Computed values

r2SCAN on HSE06 geometries predicts that Si(Hf)-Ti(Hf) in orthorhombic hafnia (Pca2₁) (charge +1, spin 1/2, about C1 symmetry, nucleus: Hf with 7 O at 2.00 to 2.47 Å, 2.47 Å from the atom with the most spin) (remark: a lower, rearranged state exists; the electron may be partly the host's own) has a net unpaired spin inside the atomic Voronoi polyhedron of -0.005 electrons.
r2SCAN+rVV10 gives one Na adatom on bare α-quartz SiO₂(0001) with a siloxane-closed (Si–O–Si) termination a minimum adatom–O distance in the ground-state adsorption geometry of 2.57 angstrom, a zad − z_top(clean) at the lowest-energy site of 1.76 angstrom, a net atomic charge from Bader analysis at the most stable site of 0.34 e and an abs(ms) of the adatom from Hirshfeld partitioning, lowest-energy adsorption site of 0.60 μB.